DFT results

r²SCAN ΔSCF gives a Zn atom (neighbours O at 2.07, 2.08, 2.11, 2.16 and 2.16 Å; nearest metal Zn at 2.71 Å; 3.2 Å from the defect) at interstitial H (charge +1; as a hydroxyl; nearest metals Zn at 2.4 Å, In at 2.7 Å, In at 2.9 Å, Zn at 2.9 Å and In at 2.9 Å) in non-crystalline InGaZnO4 (remark: not checked against measurements; a learned potential made the glass; includes a lasting rearrangement of the glass; without the cell's charged background, about 0.2 eV higher per unit of positive charge) an EB(Zn 2p) − ⟨EB(Zn 2p, defect-free film)⟩ of 0.25 eV.